Relaxed structures from a DFT study of Si on Sb's site at the Al core of the 30° Shockley partial in AlSb (F-43m)

They can include metastable forms and reference structures, such as a clean host or a free molecule. Learned potentials proposed many of the starting structures, and made any amorphous part.

The defect in the dipole's cell (Al288Sb287Si, charge +1), relaxed in r2SCAN:
576
Lattice="23.3494 -21.4254 1.0394 22.1577 21.4254 -0.9375 0 0 17.4789" pbc="T T T"
Al 13.62 7.502 -0.304
Sb 13.648 10.18 -0.332
Al 31.294 11.142 -0.333
Sb 18.73 6.68 -0.201
Sb 26.305 6.678 -0.185
Al 21.258 7.564 -0.172
Al 28.819 7.565 -0.248
Sb 21.232 10.237 -0.175
Sb 28.788 10.234 -0.243
Al 16.18 11.096 -0.224
Al 23.756 11.126 -0.179
Sb 16.231 13.774 -0.173
Al 26.276 14.692 -0.173
Al 18.797 4.009 -0.139
Sb 23.76 13.801 -0.132
Al 18.759 14.685 -0.119
Sb 26.302 17.366 -0.086
Al 16.569 0.454 0.046
Sb 18.865 17.36 0.001
Al 21.382 18.283 -0.001
Sb 14.115 -0.491 0.137
Al 29.232 -3.1 0.216
Al 14.139 -3.172 0.299
Al 11.686 -6.869 0.501
Sb 11.71 -4.24 0.51
Sb 9.136 -7.63 0.644
Al 34.504 -6.735 0.56
Al 6.646 -3.151 0.778
Al 37.142 -3.102 0.927
Sb 6.699 -0.459 0.939
Al 4.252 0.486 1.052
Sb 44.912 -0.459 1.179
Al 42.414 0.453 1.246
Sb 4.611 3.143 1.326
Sb 37.225 -0.432 1.372
Al 7.178 4.008 1.4
Sb 7.24 6.688 1.502
Al 37.589 4.082 1.609
Sb 37.624 6.742 1.651
Al 9.792 7.539 1.712
Sb 12.439 3.068 1.834
Sb 35.083 3.254 1.78
Al 32.587 7.621 1.791
Sb 32.569 10.28 1.825
Al 12.358 11.134 1.799
Sb 14.922 6.657 1.904
Sb 30.093 6.684 1.921
Al 27.528 11.123 1.95
Sb 10.436 -0.673 1.999
Sb 32.774 -0.464 2.018
Sb 27.647 3.116 2.046
Al 14.971 3.985 1.968
Al 30.152 4.01 1.971
Sb 22.522 6.676 2.02
Al 17.455 7.554 1.98
Al 25.041 7.564 2.002
Sb 17.445 10.229 1.975
Sb 25.011 10.236 2.002
Al 19.975 11.122 2.016
Sb 27.521 13.792 1.994
Al 27.793 0.447 2.147
Sb 20.069 3.116 2.068
Al 22.589 4.004 2.072
Sb 19.997 13.798 2.071
Al 22.521 14.697 2.071
Al 25.102 18.284 2.136
Sb 25.29 -0.456 2.197
Al 20.227 0.448 2.237
Sb 22.587 17.372 2.179
Al 33.121 -3.101 2.284
Sb 17.723 -0.45 2.293
Al 12.82 0.442 2.256
Sb 20.407 -18.294 2.4
Al 22.927 -17.389 2.364
Sb 22.995 -14.714 2.444
Al 22.987 -6.689 2.447
Sb 22.921 -4.016 2.364
Sb 30.588 -4.023 2.393
Al 17.87 -3.123 2.4
Al 25.437 -3.125 2.359
Al 17.977 -13.805 2.505
Al 25.523 -13.825 2.456
Sb 17.979 -11.135 2.533
Sb 25.549 -11.147 2.484
Al 28.082 -10.265 2.531
Al 20.495 -10.25 2.485
Sb 20.47 -7.577 2.465
Sb 28.077 -7.585 2.494
Sb 15.373 -4.034 2.498
Al 15.421 -6.708 2.55
Al 30.613 -6.703 2.564
Al 10.398 -3.286 2.622
Al 35.079 0.712 2.578
Sb 33.171 -11.188 2.702
Al 12.937 -10.289 2.673
Sb 12.922 -7.627 2.711
Sb 35.747 -7.595 2.805
Al 7.874 -6.755 2.844
Sb 7.884 -4.092 2.913
Al 38.295 -6.725 3.021
Al 8.164 0.456 3.007
Sb 38.366 -4.047 3.121
Al 40.923 -3.147 3.203
Sb 3.088 -0.459 3.247
Al 0.597 0.461 3.312
Sb 41.166 -0.475 3.411
Al 38.669 0.395 3.509
Sb 8.502 3.082 3.57
Sb 38.808 3.098 3.745
Sb 11.076 6.613 3.929
Al 36.37 7.611 3.855
Al 11.079 3.908 3.951
Al 33.874 4.178 3.972
Sb 33.831 6.816 3.979
Sb 13.619 10.239 4.016
Al 31.311 11.14 4.031
Sb 31.434 3.094 4.124
Al 13.612 7.543 4.055
Al 28.827 7.58 4.105
Sb 28.797 10.248 4.119
Al 16.159 11.128 4.142
Al 31.525 0.392 4.238
Sb 16.254 3.109 4.195
Al 18.788 3.999 4.24
Al 26.374 4.007 4.222
Sb 18.726 6.672 4.18
Sb 26.316 6.679 4.177
Al 21.254 7.561 4.203
Sb 21.234 10.236 4.203
Al 23.758 11.129 4.195
Sb 16.182 13.812 4.19
Sb 23.771 13.805 4.245
Al 26.291 14.701 4.2
Sb 23.867 3.113 4.26
Al 18.722 14.696 4.252
Sb 26.347 17.379 4.292
Sb 21.527 -0.455 4.405
Sb 29.021 -0.46 4.359
Al 16.402 0.446 4.45
Al 24.025 0.444 4.371
Sb 18.779 17.372 4.362
Al 21.316 18.282 4.366
Sb 24.169 -18.287 4.545
Sb 26.744 -4.025 4.549
Al 21.647 -3.125 4.536
Al 19.151 -17.398 4.6
Al 26.706 -17.385 4.559
Sb 26.783 -14.709 4.645
Al 21.735 -13.823 4.637
Sb 24.261 -7.581 4.638
Sb 19.142 -4.022 4.578
Sb 34.5 -3.911 4.633
Al 29.273 -3.119 4.556
Sb 13.875 -0.472 4.566
Sb 19.217 -14.719 4.674
Al 29.323 -13.826 4.715
Sb 21.753 -11.145 4.667
Sb 29.362 -11.142 4.732
Al 16.722 -10.256 4.729
Al 24.277 -10.257 4.664
Sb 16.698 -7.587 4.719
Al 19.209 -6.694 4.652
Al 26.789 -6.699 4.661
Al 14.096 -3.141 4.674
Sb 14.216 -11.16 4.824
Sb 31.921 -7.558 4.786
Al 31.903 -10.257 4.857
Al 11.628 -6.697 4.878
Al 34.455 -6.616 4.914
Sb 11.59 -4 4.894
Sb 9.133 -7.618 5.012
Al 6.713 -3.154 5.149
Sb 6.978 -0.471 5.25
Al 35.122 0.725 5.194
Al 37.071 -3.1 5.274
Al 4.449 0.456 5.386
Sb 44.829 -0.461 5.572
Al 42.334 0.451 5.65
Sb 37.426 -0.473 5.715
Sb 4.641 3.129 5.687
Al 7.198 4.004 5.751
Al 37.61 4.085 5.945
Sb 7.251 6.687 5.859
Sb 37.632 6.745 6.019
Sb 35.118 3.236 6.104
Al 9.797 7.548 6.075
Sb 12.399 3.05 6.226
Al 32.582 7.632 6.189
Sb 32.568 10.288 6.207
Al 12.343 11.182 6.165
Al 14.942 3.986 6.345
Al 30.135 4.027 6.273
Sb 14.895 6.674 6.274
Sb 30.085 6.697 6.277
Al 17.438 7.56 6.348
Sb 17.425 10.24 6.339
Al 27.532 11.115 6.319
Sb 32.948 -0.379 6.403
Sb 20.08 3.112 6.435
Sb 27.638 3.115 6.406
Al 22.597 4.001 6.438
Sb 22.53 6.672 6.387
Al 25.048 7.56 6.364
Sb 25.016 10.23 6.369
Al 19.961 11.127 6.383
Sb 19.978 13.805 6.433
Sb 27.521 13.783 6.368
Al 22.507 14.7 6.435
Al 27.754 0.444 6.525
Sb 22.557 17.377 6.534
Al 25.086 18.289 6.489
Sb 17.756 -0.462 6.591
Sb 25.26 -0.46 6.579
Al 20.252 0.445 6.566
Al 22.912 -17.388 6.739
Sb 22.916 -4.02 6.73
Al 25.429 -3.128 6.702
Al 33.104 -3.029 6.739
Sb 20.388 -18.295 6.774
Sb 22.989 -14.712 6.816
Al 25.516 -13.816 6.828
Sb 20.472 -7.577 6.841
Al 22.991 -6.692 6.818
Sb 15.376 -4.041 6.839
Sb 30.581 -3.992 6.787
Al 17.874 -3.132 6.753
Al 12.665 0.43 6.809
Al 17.983 -13.802 6.873
Sb 17.981 -11.133 6.907
Sb 25.549 -11.139 6.854
Al 28.083 -10.257 6.905
Al 20.498 -10.249 6.857
Sb 28.081 -7.574 6.865
Al 15.427 -6.713 6.904
Al 30.613 -6.678 6.936
Al 12.938 -10.292 7.008
Sb 12.926 -7.632 7.005
Sb 33.17 -11.177 7.069
Sb 35.705 -7.538 7.167
Al 7.873 -6.767 7.222
Al 10.378 -3.279 7.197
Sb 7.871 -4.107 7.319
Al 38.259 -6.696 7.405
Sb 38.285 -4.013 7.514
Sb 3.126 -0.451 7.54
Al 40.857 -3.133 7.587
Al 0.627 0.459 7.63
Al 8.005 0.489 7.564
Sb 10.371 -0.662 7.814
Sb 41.062 -0.457 7.829
Al 38.565 0.483 7.952
Sb 8.466 3.118 7.961
Sb 38.786 3.154 8.128
Al 36.369 7.619 8.222
Al 11.057 3.931 8.334
Al 33.87 4.07 8.312
Sb 11.067 6.634 8.302
Sb 33.856 6.738 8.338
Al 13.598 7.582 8.428
Sb 13.595 10.292 8.396
Al 31.297 11.14 8.404
Al 31.549 0.555 8.486
Sb 16.278 3.108 8.548
Sb 31.372 3.199 8.475
Sb 18.733 6.682 8.538
Sb 26.308 6.675 8.548
Al 28.821 7.564 8.476
Sb 28.792 10.232 8.49
Al 16.148 11.143 8.511
Sb 23.865 3.108 8.632
Al 18.799 4.01 8.6
Al 26.375 4.005 8.589
Al 21.261 7.564 8.566
Sb 21.234 10.237 8.563
Al 23.758 11.125 8.559
Sb 16.166 13.827 8.559
Sb 23.761 13.799 8.605
Al 18.711 14.706 8.619
Al 26.278 14.69 8.565
Sb 29.072 -0.431 8.696
Al 23.984 0.438 8.748
Sb 18.746 17.382 8.734
Sb 26.306 17.365 8.65
Al 21.302 18.285 8.734
Sb 21.479 -0.455 8.784
Al 16.572 0.452 8.784
Sb 24.175 -18.29 8.906
Al 26.713 -17.388 8.915
Sb 19.128 -4.018 8.949
Sb 26.692 -4.022 8.913
Al 21.637 -3.124 8.903
Al 29.194 -3.1 8.89
Sb 14.118 -0.491 8.876
Al 19.149 -17.392 8.978
Sb 19.215 -14.714 9.047
Sb 26.786 -14.711 9.006
Al 21.734 -13.821 9.009
Sb 21.757 -11.144 9.038
Al 24.28 -10.256 9.038
Sb 24.269 -7.58 9.012
Al 19.196 -6.691 9.022
Al 26.798 -6.698 9.036
Al 14.142 -3.172 9.039
Al 29.328 -13.837 9.079
Sb 29.36 -11.149 9.103
Al 16.711 -10.255 9.1
Sb 16.682 -7.583 9.092
Sb 34.486 -3.912 9.067
Sb 14.195 -11.138 9.195
Al 31.9 -10.265 9.231
Sb 31.907 -7.563 9.159
Al 11.688 -6.869 9.239
Sb 11.714 -4.239 9.25
Al 34.429 -6.625 9.334
Sb 9.14 -7.631 9.382
Al 6.649 -3.149 9.515
Al 37.038 -3.045 9.718
Sb 6.7 -0.456 9.676
Al 4.252 0.488 9.791
Sb 44.894 -0.461 9.919
Al 42.394 0.447 9.987
Sb 37.224 -0.394 10.108
Sb 4.613 3.146 10.066
Al 7.18 4.015 10.141
Sb 7.242 6.697 10.243
Al 37.586 4.083 10.351
Sb 37.624 6.743 10.392
Sb 35.071 3.278 10.519
Al 9.794 7.554 10.455
Al 32.588 7.626 10.529
Al 32.662 -2.853 10.603
Sb 12.441 3.071 10.569
Sb 14.917 6.674 10.613
Sb 32.57 10.284 10.565
Al 12.326 11.237 10.566
Sb 10.438 -0.672 10.739
Al 14.969 3.998 10.693
Al 30.134 4.039 10.696
Sb 30.088 6.705 10.656
Al 17.451 7.566 10.709
Al 25.046 7.56 10.738
Sb 17.435 10.244 10.694
Sb 25.015 10.232 10.738
Al 19.968 11.129 10.745
Al 27.533 11.117 10.687
Sb 27.525 13.787 10.73
Sb 32.697 -0.266 10.761
Sb 20.074 3.113 10.805
Sb 27.638 3.125 10.78
Al 22.594 4.001 10.809
Sb 22.527 6.672 10.756
Sb 19.985 13.806 10.79
Al 22.513 14.698 10.8
Sb 25.276 -0.454 10.929
Al 27.772 0.458 10.866
Sb 22.571 17.374 10.888
Al 25.092 18.284 10.86
Sb 17.728 -0.453 11.028
Al 12.821 0.445 10.994
Al 20.232 0.446 10.973
Sb 20.397 -18.299 11.141
Al 22.919 -17.391 11.104
Sb 22.907 -4.018 11.098
Al 17.876 -3.125 11.138
Al 25.415 -3.121 11.084
Sb 22.993 -14.715 11.184
Al 17.977 -13.804 11.245
Al 25.521 -13.825 11.197
Sb 25.549 -11.147 11.226
Al 20.495 -10.251 11.224
Sb 20.47 -7.578 11.204
Sb 28.081 -7.584 11.248
Al 22.988 -6.691 11.184
Sb 15.377 -4.034 11.237
Sb 30.409 -4.043 11.167
Sb 17.979 -11.135 11.272
Al 28.082 -10.266 11.28
Al 15.423 -6.708 11.289
Al 30.629 -6.729 11.336
Al 35.097 0.742 11.319
Sb 33.17 -11.168 11.449
Al 12.939 -10.287 11.412
Al 10.402 -3.286 11.361
Sb 12.924 -7.626 11.45
Sb 35.672 -7.454 11.631
Al 7.877 -6.756 11.582
Sb 7.889 -4.093 11.649
Al 8.164 0.456 11.745
Al 38.251 -6.682 11.78
Sb 38.219 -4.007 11.949
Al 40.823 -3.14 11.975
Sb 3.082 -0.459 11.982
Al 0.591 0.461 12.048
Sb 41.15 -0.475 12.161
Al 38.653 0.385 12.281
Sb 8.502 3.081 12.307
Sb 38.795 3.092 12.492
Al 36.371 7.614 12.596
Al 11.079 3.906 12.688
Al 33.872 4.195 12.719
Sb 11.078 6.609 12.665
Sb 33.829 6.829 12.722
Sb 13.628 10.224 12.723
Al 13.617 7.533 12.773
Al 31.311 11.141 12.772
Sb 16.256 3.108 12.919
Sb 31.404 3.172 12.87
Sb 18.726 6.672 12.906
Sb 26.316 6.68 12.92
Al 21.255 7.56 12.936
Al 28.827 7.579 12.854
Sb 21.234 10.235 12.929
Sb 28.797 10.248 12.863
Al 16.162 11.128 12.872
Al 23.759 11.127 12.928
Sb 16.192 13.812 12.91
Al 26.292 14.698 12.932
Al 31.433 0.499 12.995
Sb 23.867 3.113 13.002
Al 18.789 3.998 12.972
Al 26.374 4.009 12.966
Sb 23.772 13.804 12.971
Al 18.731 14.696 12.982
Sb 26.346 17.377 13.015
Sb 21.526 -0.454 13.146
Sb 28.967 -0.429 13.102
Al 24.024 0.445 13.115
Sb 18.802 17.373 13.071
Al 21.331 18.283 13.083
Al 16.405 0.445 13.182
Sb 24.168 -18.287 13.282
Al 19.142 -17.404 13.341
Al 26.705 -17.383 13.297
Sb 19.144 -4.021 13.32
Sb 26.672 -4.028 13.295
Al 21.649 -3.124 13.28
Al 29.159 -3.08 13.334
Sb 13.877 -0.472 13.303
Sb 19.212 -14.723 13.414
Sb 26.786 -14.706 13.385
Al 21.731 -13.826 13.377
Sb 21.749 -11.148 13.407
Al 24.273 -10.26 13.406
Sb 24.254 -7.584 13.38
Al 19.209 -6.693 13.391
Al 26.78 -6.703 13.41
Al 14.099 -3.142 13.412
Al 29.326 -13.82 13.457
Sb 29.372 -11.133 13.48
Al 16.723 -10.255 13.469
Sb 16.698 -7.586 13.458
Sb 14.217 -11.158 13.565
Al 31.915 -10.241 13.611
Sb 31.971 -7.533 13.565
Al 11.628 -6.697 13.617
Sb 11.592 -4 13.633
Sb 9.132 -7.617 13.752
Al 34.514 -6.581 13.936
Al 6.712 -3.157 13.88
Al 35.135 0.727 13.932
Sb 6.977 -0.474 13.985
Al 4.448 0.454 14.12
Al 37.068 -3.161 14.284
Sb 44.83 -0.461 14.31
Al 42.334 0.452 14.394
Sb 4.639 3.126 14.424
Sb 37.413 -0.496 14.493
Al 7.195 3.996 14.489
Sb 7.248 6.677 14.598
Si 34.821 -4.195 14.683
Al 37.608 4.084 14.692
Sb 35.113 3.238 14.845
Sb 37.63 6.744 14.761
Al 9.794 7.529 14.815
Al 32.581 7.635 14.937
Al 12.39 11.034 14.932
Sb 12.399 3.044 14.963
Sb 14.902 6.653 14.994
Sb 30.083 6.702 15.035
Sb 32.567 10.29 14.951
Sb 32.901 -0.289 15.098
Al 14.946 3.971 15.074
Al 30.132 4.033 15.057
Sb 22.526 6.674 15.125
Al 17.441 7.549 15.079
Al 25.045 7.561 15.107
Sb 17.436 10.228 15.062
Sb 25.012 10.232 15.108
Al 19.969 11.12 15.114
Al 27.529 11.115 15.061
Sb 27.517 13.783 15.107
Sb 20.078 3.114 15.173
Sb 27.632 3.125 15.158
Al 22.596 4.003 15.18
Sb 19.995 13.797 15.158
Al 22.52 14.698 15.166
Al 25.1 18.287 15.217
Al 32.894 -2.914 15.251
Sb 17.756 -0.458 15.331
Sb 25.251 -0.457 15.33
Al 20.252 0.447 15.308
Al 27.739 0.458 15.295
Sb 22.579 17.375 15.252
Sb 20.388 -18.295 15.512
Al 22.912 -17.388 15.476
Sb 22.907 -4.019 15.482
Sb 30.486 -4.003 15.516
Al 17.875 -3.129 15.494
Al 25.417 -3.124 15.476
Al 12.664 0.425 15.546
Sb 22.988 -14.713 15.555
Al 17.981 -13.803 15.613
Al 25.515 -13.817 15.567
Sb 17.979 -11.134 15.647
Sb 25.547 -11.14 15.594
Al 28.08 -10.258 15.648
Al 20.495 -10.25 15.598
Sb 20.467 -7.577 15.581
Sb 28.073 -7.576 15.613
Al 15.427 -6.713 15.644
Al 22.984 -6.691 15.56
Sb 15.377 -4.04 15.579
Al 12.938 -10.291 15.748
Sb 12.926 -7.631 15.745
Al 30.609 -6.695 15.684
Sb 33.178 -11.203 15.813
Al 10.374 -3.281 15.936
Sb 35.821 -7.738 15.977
Al 7.87 -6.767 15.962
Sb 7.864 -4.107 16.056
Al 38.325 -6.743 16.169
Sb 38.512 -4.065 16.318
Al 41.008 -3.132 16.35
Sb 3.131 -0.454 16.276
Al 8.001 0.482 16.301
Al 0.635 0.46 16.365
Sb 10.369 -0.665 16.553
Sb 41.074 -0.451 16.577
Al 38.563 0.477 16.71
Sb 8.462 3.109 16.699
Sb 38.792 3.149 16.871
Sb 11.068 6.612 17.042
Al 36.366 7.617 16.963
Al 11.054 3.915 17.073
Al 33.871 4.059 17.064
Sb 33.855 6.729 17.08
Sb 31.388 3.148 17.238
Al 31.574 0.489 17.304
Sb 16.274 3.109 17.289
Al 26.372 4.008 17.344
Sb 29.076 -0.439 17.447
Sb 23.862 3.111 17.377
Sb 21.478 -0.452 17.53
Al 23.984 0.441 17.502
Sb 24.178 -18.289 17.642
Sb 34.654 -4.054 17.63
Al 19.152 -17.392 17.718
Al 26.714 -17.389 17.653
Sb 26.786 -14.713 17.744
Al 21.734 -13.822 17.749
Sb 19.125 -4.015 17.694
Sb 26.719 -4.017 17.671
Al 21.635 -3.122 17.655
Sb 19.216 -14.715 17.786
Al 29.328 -13.841 17.817
Sb 29.364 -11.155 17.839
Sb 21.755 -11.145 17.777
Al 16.709 -10.255 17.84
Al 24.278 -10.256 17.777
Sb 16.68 -7.583 17.832
Sb 24.261 -7.579 17.75
Al 19.194 -6.689 17.763
Al 26.786 -6.693 17.779
Sb 14.193 -11.139 17.935
Sb 31.931 -7.572 17.895
Al 31.906 -10.272 17.963
